Simulation summary

[r2SCAN+rVV10] BePtCa (P21/c, #14): density = 7.51 g/cm³, cohesive energy = 4.76 eV/atom, states at Fermi level = 0.381 per eV per atom